First-principles data

Task: estimate the rVV10 result for ordered MoS$_{0.5}$Te$_{1.5}$ [P$\bar{3}$m1] (under biaxial strain of -3% in the (0001) plane, other dimensions fixed).
Answer: lowest optical phonon frequency at Γ (imaginary shown as negative) 16.97 cm-1

Q: What does rVV10 give for α-Bi$_2$SeO$_5$ (-0.8% (100) biaxial strain)?
A: The lowest optical phonon frequency at Γ (imaginary shown as negative) is 19.42 cm-1.

Task: estimate the PET-OMAD-S (machine-learned potential) result for CuAl2-type AgIn$_2$.
Answer: lowest optical phonon frequency at Γ (imaginary shown as negative) 47.29 cm-1

Q: What does MACE-MPA-0 (machine-learned potential) give for vanadium zinc nitride (V$_2$ZnN) [P6$_3$/mmc]?
A: The lowest optical phonon frequency at Γ (imaginary shown as negative) is 84.34 cm-1.

Q: What does r²SCAN give for ordered Mg$_{0.25}$Cd$_{0.75}$Te [P3m1]?
A: The lowest optical phonon frequency at Γ (imaginary shown as negative) is 24.39 cm-1, the average κ$_L$ at 300 K is 5.001 W/(m K), the lattice thermal conductivity perpendicular to the c axis at 300 K is 5.335 W/(m K) and the average lattice thermal conductivity of the isotopically pure crystal at 300 K is 5.096 W/(m K).

Task: estimate the r²SCAN result for scandium telluride (ScTe) [P6$_3$/mmc].
Answer: lowest optical phonon frequency at Γ (imaginary shown as negative) 75.04 cm-1

Task: estimate the GGA-PBEsol result for tantalum zinc germanide (TaZnGe$_2$) [P4/nmm].
Answer: lowest optical phonon frequency at Γ (imaginary shown as negative) 42.97 cm-1

Q: What does MACE-MPA-0 (machine-learned potential) give for TaNbWMo [I4/mmm] (-1% biaxial strain in the (001) plane)?
A: The lowest optical phonon frequency at Γ (imaginary shown as negative) is 124.1 cm-1.

Task: estimate the GGA-PBEsol result for silver magnesium gallium oxide (AgMg$_2$GaO$_4$) [I$\bar{4}$2m] (+3.38% shear deformation between [001] and [100]).
Answer: lowest optical phonon frequency at Γ (imaginary shown as negative) 81.65 cm-1

Q: What does rev-vdW-DF2 give for alpha-ZrNBr?
A: The lowest optical phonon frequency at Γ (imaginary shown as negative) is 52.47 cm-1, the average κ$_L$ at 300 K is 7.923 W/(m K) and the average lattice thermal conductivity of the isotopically pure crystal at 300 K is 8.033 W/(m K).

Q: What does MACE-MPA-0 (machine-learned potential) give for AgCNS [Pnnm]?
A: The lowest optical phonon frequency at Γ (imaginary shown as negative) is 18.98 cm-1.

Task: estimate the GGA-PBEsol result for the Hf-W-Au compound HfWAu$_8$ [Cmmm].
Answer: lowest optical phonon frequency at Γ (imaginary shown as negative) 52.43 cm-1